amorphous AlOF, reaction Al(NMe2)3* → Al vacancy + Al(NMe2)3(g) at a top Al atom (originally bonded to 4 F and 2 O), in a rebuilt form of the surface, 1.39 nm² cell by HSE06-D3(BJ)//r²SCAN+rVV10 (remark: not checked against measurements; a state may be metastable; one site of one small amorphous model) => E<sub>des</sub> of the etch product 3.79 eV
aluminium antimonide (AlSb) [F-43m, No. 216], (111) coherent twin boundary, rotation twin, 3% tensile strain normal to the plane, including the work done against that constant stress by LDA on r²SCAN geometries (remark: not checked against measurements) => fault energy per unit area 6.7 mJ/m²